Task: estimate the r²SCAN+rVV10 result for Pt(111)-supported Re6 cluster (unreacted with the surface) (remark: this method missed its lab check; the program warned about an electronic state).
Answer: energy of the heaped or upright form less the flat-lying form 0.22 eV

Task: estimate the HSE06 result for the point defect Sb_La in hexagonal La2O3 (P-3m1, No. 164) (total spin moment of 0 μB in the +2 charge state and 1 μB in the +1 charge state, with a metastable structure in the +1 charge state) (remark: one charge is never the lowest (negative U); one vibration describes it poorly; from an extrapolated curve; such barriers missed their lab check, and real ones can be far lower).
Answer: classical capture barrier from the configuration-coordinate curves (electron capture at charge +2) 0.06 eV

Task: estimate the B3LYP-D4/C-PCM result for the transition state in the aqueous cleavage of the Hf-O bond of HfF3-OSi(OH)3 (a cluster model of a silicate of Hf) by acid hydrolysis with H3O⁺ (3 further explicit waters, etchant at 1 mol/L, hydrolysis; at this point: Hf-O breaks).
Answer: magnitude of the imaginary frequency 65 cm-1

Q: What does r2SCAN give for a Zn atom (bonded to 4 O; 3.66 Å from the defect) (the higher in shift of 2 such) at an O vacancy holding one H (charge -1; as H on metal; the missing O was bonded to 1 In and 2 Zn; nearest metals Zn at 1.7 Å, Zn at 1.9 Å, In at 2.1 Å, Zn at 3.3 Å and Zn at 3.5 Å) in amorphous In-Zn oxide (In:Zn = 1:1) (remark: not checked against measurements; a learned potential made the glass; it may ionize in a larger cell; metals trap two of the electrons, and in HSE06 such forms are almost never as stable as charge +1; without the cell's charged background, about 0.2 eV higher per unit of positive charge; with the core hole its sign may differ)?
A: The initial-state Zn 1s binding-energy shift (relative to its element's mean in the defect-free film) is 0.67 eV and the initial-state Zn 1s binding-energy shift (relative to the same atom without the defect) is 0.32 eV.

Q: What does r²SCAN on HSE06 geometries give for Pd on Si's site in 4H-SiC (P63mc) (4H polytype, charge -1, spin 3/2, on the hexagonal site of Si, about C3v symmetry, nucleus: Si with 4 C at 1.83 to 1.90 Å, 3.09 Å from the atom with the most spin, mean of 6 alike) (remark: the isotropic part lacks core polarization)?
A: The isotropic ²⁹Si hyperfine coupling a is 0.87 MHz and the axial ²⁹Si hyperfine coupling b (A∥ = a + 2b) is -0.22 MHz.

Q: What does LAK on r²SCAN geometries give for an O atom (bonded to 1 In and 2 Ga; 3.71 Å from the defect) at interstitial H (charge +1; as a hydroxyl; nearest metals Ga at 2.3 Å, Ga at 2.4 Å, Ga at 2.7 Å, Ga at 2.8 Å and In at 2.9 Å) in indium gallium oxide (amorphous, 1 In per 1 Ga) (remark: such values missed their lab check; a learned potential made the glass)?
A: The quadrupole coupling C_Q of ¹⁷O is 5.49 MHz.

Q: What does PBEsol at r²SCAN's lattice give for the (Be_Ga + As_Ga) complex in ZB GaAs (defect charge 0, Cs point symmetry)?
A: The mean distance from Be to 4 As neighbours (for the defect's Be, 64-site cell, one k-point) is 2.271 Å.

Task: estimate the r2SCAN result for a C dangling bond (backed by three Si) with added O near the interface of SiO2 on the polar faces of 4H-SiC (1.0 Å into the 4H-SiC from interface 2, the C face, (000-1), of 4H-SiC against SiO2) (remark: one site in one model; the site was built around H, so may be tight; a lower structure may be missing; the passivant also bonds to other atoms; not checked against measurements).
Answer: binding energy (positive if bound) relative to a free O atom (charge -1 before and after) 3.89 eV and binding energy (positive if bound) relative to a free O atom (Fermi level at the CBM of 4H-SiC) 3.89 eV